When the etch step F2(g) → F (on a further H) + F (on the site's neighbour Si), with the surface's C-Si and C-H parted, which frees HF (the first reaction of F2 near the C-Si back bond of (*Si)3CH) on 4H-SiC(000-1), with one H on each top C atom (0.98 nm² cell) is calculated with r2SCAN+rVV10 (remark: on the hexagonally stacked one of this polytype's two terraces; the path was followed in a higher electronic state; charges from the smooth valence density), the overall Bader (AIM) charge on the atoms of gas-phase origin with the products adsorbed on the surface is -1.66 e.

We ran r2SCAN+rVV10 on the etch step (*N)2(*NH)SiH + HF(g) → (*N)2SiHF···*NH2 (HF adding across the Si-N back bond (to *NH)) on β-Si3N4 (0001) slab, Si-H coverage 6.0 nm⁻² and NH coverage 6.0 nm⁻² (supercell cross-section 1.50 nm²) (remark: charges from the smooth valence density) and found that its overall Bader (AIM) charge on the atoms of gas-phase origin at the TS geometry is -0.24 e and its overall Bader (AIM) charge on the atoms of gas-phase origin with the products adsorbed on the surface is -0.40 e.

When the etch step ClF3(g) → ClF2 (near the surface, with no covalent bond to it) + F (on 3 Mo), where the ClF2 is held as an anion (ClF3 breaking its Cl-F bond) on monolayer MoS2, with one top S in 16 missing (1.40 nm² cell) is calculated with r2SCAN+rVV10 (remark: charges from the smooth valence density), the overall Bader (AIM) charge on the atoms of gas-phase origin with the products adsorbed on the surface is -1.51 e.

We ran r2SCAN+rVV10 on the etch step (*O)3SiF + Cl2(g) → (*O)2SiClF + *OCl (Cl2 breaking the Si-O back bond) on α-cristobalite SiO2(101) at a single-silanol coverage of 4.9 groups/nm² (supercell cross-section 1.63 nm²) (remark: charges from the smooth valence density) and found that its overall Bader (AIM) charge on the atoms of gas-phase origin at the TS geometry is -0.41 e and its overall Bader (AIM) charge on the atoms of gas-phase origin with the products adsorbed on the surface is -0.52 e.

When the etch step SOCl2(g) → Cl (on 3 Y) + SOCl (on 1 O and 1 Y) (SOCl2 breaking its S-Cl bond) on clean bixbyite Y2O3(111) surface (supercell cross-section 1.94 nm²) is calculated with r2SCAN+rVV10 (remark: charges from the smooth valence density), the overall Bader (AIM) charge on the atoms of gas-phase origin with the products adsorbed on the surface is -0.29 e.

We ran r2SCAN+rVV10 on the etch step CF3I(g) → CF3 (on 1 O) + I (on 1 Al), with the surface's O-Al and O-Al formed (CF3I breaking its C-I bond) on α-Al2O3 (0001) surface without adsorbates (supercell cross-section 1.37 nm²) (remark: the saddle may be that of another motion; charges from the smooth valence density) and found that its overall Bader (AIM) charge on the atoms of gas-phase origin at the TS geometry is -0.01 e.